First-principles data

- hexagonal La2O3 [P-3m1, trigonal], F-vacancy pair (FO–VO), most stable geometry for each charge state: HSE06 hybrid DFT (remark: the spin is unsure; the supercell may bias an open shell's anisotropy; not checked against measurements) formation enthalpy change ΔHf of the defect (q = -3, EF = E_VBM) at -1.5% hydrostatic volumetric strain 144 meV, formation enthalpy change ΔHf of the defect (q = -3, EF = E_VBM) at +1.5% hydrostatic volumetric strain -168 meV, strain-induced shift in formation energy under -2% in-plane biaxial strain on (001), q = -3, EF = E_VBM 352 meV, strain-induced shift in formation energy under +2% in-plane biaxial strain on (001), q = -3, EF = E_VBM -754 meV, change in defect formation energy at -1% strain under uniaxial stress along [100] for charge state -3, most favorable orientation, Fermi level at the VBM -70 meV, change in defect formation energy at +1% strain under uniaxial stress along [100] for charge state -3, most favorable orientation, Fermi level at the VBM -101 meV
- transition state of the gas-phase ligand exchange NiCp(NO) + AlCl3 → NiCl(NO) + AlCpCl2, singlet pathway, elementary step 1 of 2: ωB97X-D3(BJ) (remark: spin-contaminated) separation of the aluminum and carbon atoms between which the reaction forms a bond 2.29 Å, Mayer bond order of the Al–C bond formed in the reaction 0.45